Calculated properties

Compound; Case; Method; Remark; Result
Si(100)-(2×1), with one F on each dimer atom; "etch step (*Si)2(*SiF)SiF → the surface without it + SiF2(g) (SiF2 leaving, with its neighbour's F; doped with As; As in place of a subsurface Si, two bonds from the site), 1.18 nm² cell"; r2SCAN+rVV10; "not checked against measurements; a state is metallic, and so sensitive to the k-mesh; for the first to leave a perfect terrace; for very heavy doping, and the dopant's effect is uncertain by about 0.1 eV"; ΔEr with products still adsorbed 3.80 eV
elementary step TiF4(ads) + SiCl3(ads) → TiF3(ads) + SiCl3F(ads) on Si/Ti-terminated C54 TiSi2(131) (a < b < c axis setting); -; rev-vdW-DF2; this method puts whole depositions too far uphill; reaction energy at infinite separation of the adsorbed species 1.22 eV
a-AlOF; ligand transfer F* + AlH(CH3)2 → H* + AlF(CH3)2, which hands H to a top Al atom (originally bonded to 4 F and 2 O), 1.39 nm^2 surface supercell; rev-vdW-DF2//r2SCAN+rVV10; "not checked against measurements; one site of one small amorphous model; the ligand ends on another atom; the starting site has a lower form"; "energy of the separated products relative to the separated reactants 0.07 eV; energy of the desorbed gaseous product relative to its adsorbed state 1.50 eV"
the reaction Si(CH3)(OC(CH3)(CHC(CH3)(O)))* → acac* + SiCH3* on Pt(111); acac: acetylacetonate; optB88-vdW//rev-vdW-DF2; not checked against measurements; reaction energy at infinite separation of the adsorbed species 0.70 eV